Simulation summary

tetragonal LiZn (P4/mmm, tetragonal) was studied in DFT (PBE) (remark: doubtful: it includes the strain energy of another functional's geometry), where its energy relative to the Fd-3m order equals 60.65 meV/atom.